Within HSE06, Ba₂CuNbO₆ in Fm3̄m is found to have an average volume per atom of 12.9 Å3/atom.